First-principles data

## Ga23Ru8Mg [No. 12]
DFT (r2SCAN) results
density: 7.18 g/cm³
energy above competing phases: 18 meV/atom
cohesive energy: 4.04 eV/atom
states at Fermi level: 0.23 per eV per atom

## AgBaAsS3 [No. 198]
DFT (r2SCAN) results
net moment: 0.00 μB/atom

## HfCu2Ba2S5 [No. 12], (31-1) facet
DFT (r2SCAN) results
ionization energy: 3.81 eV

## ScFeCa2O6 [No. 14]
r²SCAN+U results
energy of formation: -2.75 eV/atom

## NaLiO [P4/nmm]
EOM-CCSD results
mean energy of the F centre's absorption band by EOM-CCSD: 4.44 eV
photon energy of the lowest part of the F centre's band by EOM-CCSD: 4.15 eV
splitting of the F centre's band by EOM-CCSD: 0.43 eV

## PuS2 [No. 164]
r²SCAN+rVV10 results
net moment: 0.00 μB/atom

## WSb2O6 [No. 136]
DFT (r2SCAN) results
density: 6.44 g/cm³
energy above competing phases: 165 meV/atom
cohesive energy: 5.01 eV/atom
experiment: WSb2O6 (tungstibite, P21212): density 6.9 g/cm³ (single crystal)

## Al3YC3 [No. 186]
DFT (r2SCAN) results
net moment: 0.00 μB/atom

## ordered Cs0.5Rb0.5SnP [No. 156]
DFT (r2SCAN) results
energy of formation: -0.42 eV/atom

## Pd2VO6 [P42/mnm]
DFT (r2SCAN) results
density: 6.42 g/cm³
energy above competing phases: 48 meV/atom
cohesive energy: 4.53 eV/atom

## ordered Mg5.75Zn0.25SbAsN2 [No. 38]
DFT (r2SCAN) results
electronic permittivity by r2SCAN: 9.66

## InOs3Sc4 [No. 65], (100) facet
DFT (r2SCAN) results
surface energy: 1.92 J/m2

## Co-talc (Co3Si4O12H2) [No. 2]
r²SCAN+U+rVV10 results
remark: the magnetic order is undecided
net moment: 0.43 μB/atom

## Al4Cu2S7 [No. 5]
hybrid DFT (HSE06) results
energy of formation: -1.07 eV/atom

## GaNdSrO4 [No. 39]
HSEsol results
remark: 4f levels left out
calculated band gap: 5.11 eV

## Zn5Ni24MnO30 [C2/m], (100) surface
r²SCAN+U results
remark: may be polar
surface energy: 2.33 J/m2

## CuF3 [No. 227]
a learned potential, on slabs that it relaxed and DFT didn't results
mean surface energy of the equilibrium shape, from slabs that a learned potential relaxed and DFT didn't: 0.60 J/m²
share of the equilibrium shape on its main form of face, from slabs that a learned potential relaxed and DFT didn't: 37 %
flatness of the equilibrium shape, from slabs that a learned potential relaxed and DFT didn't: 1
elongation of the equilibrium shape, from slabs that a learned potential relaxed and DFT didn't: 1
sphericity of the equilibrium shape, from slabs that a learned potential relaxed and DFT didn't: 0.97

## TiZnCs2Te4 [No. 70]
DFT (r2SCAN) results
shear modulus: 5 GPa
Young's modulus: 14 GPa

## BaYPd2 [Pmmn]
DFT (r2SCAN) results
energy of formation: -0.71 eV/atom

## Bi3TeO9B [No. 173]
DFT (r2SCAN) results
density: 7.67 g/cm³
energy above competing phases: -25 meV/atom
cohesive energy: 4.47 eV/atom

## CdS2 [Pbca], (010) surface
r²SCAN+rVV10 results
surface energy: 0.48 J/m2

## ZrVZn4 [P63mc], (11-20) surface
DFT (r2SCAN) results
work function: 4.53 eV

## GaFePt2 [No. 139]
DFT (r2SCAN) results
density: 15.03 g/cm³
energy above competing phases: 56 meV/atom
cohesive energy: 5.18 eV/atom
states at Fermi level: 0.32 per eV per atom

## Na2O2 [No. 189]
hybrid DFT (HSE06) results
calculated band gap: 3.99 eV

## Li4Sc3Zr7Ir8Cu3Sn6Sb4 [Cm]
DFT (r2SCAN) results
energy of formation: -0.83 eV/atom

## ZnY24Ca16Ge23 [No. 38]
DFT (r2SCAN) results
remark: the magnetic order is undecided
net moment: 0.06 μB/atom

## GaSr3Te4 [No. 166]
DFT (r2SCAN) results
bulk modulus: 28 GPa

## Co3Ga [P63/mmc], (10-10) surface
RPBE results
adsorption energy of O by RPBE: 0.38 eV

## SiOSe [No. 62]
r²SCAN+rVV10 results
hole self-trapping energy: 0.12 eV
depth of the self-trapped hole's level: 0.51 eV

## La4O4SeS2 [No. 38], (013) facet
DFT (r2SCAN) results
surface energy: 0.75 J/m2

## Cr2Sc2GeO11 [No. 148]
r²SCAN+rVV10 results
net moment: 0.00 μB/atom

## BiNaTe2 [No. 166]
DFT (r2SCAN) results
density: 6.13 g/cm³
energy above competing phases: -57 meV/atom
cohesive energy: 2.62 eV/atom